Computed values

With PBEsol + Kubo-Greenwood, we obtain for a random distribution of P on the Al sublattice of NiAl in Pm3̄m (11.8 per 100 lattice sites, or 24% of the Al sites, atoms at rest, averaged over directions) (remark: many defects may have changed form on relaxing; not fully relaxed) a residual resistivity of 67.7 μΩ cm and a residual resistivity per defect concentration of 5.7 μΩ cm per % of sites.